Crystal	Case	Theory	Remark	¹⁷O QCC (C_Q) [MHz]
InGaZnO<sub>4</sub> in the amorphous phase	O atom (bonded to 3 In and 1 Zn; 2.82 Å from the defect) at an O vacancy holding one H (charge -1; as H on metal; the missing O was bonded to 1 In and 2 Zn; nearest metals Zn at 1.9 Å, In at 2.2 Å, Zn at 2.4 Å, Ga at 3.0 Å and Zn at 3.5 Å)	LAK on r2SCAN geometries	such values missed their lab check; a learned potential made the glass; metals trap two of the electrons, and in HSE06 such forms are almost never as stable as charge +1	2.84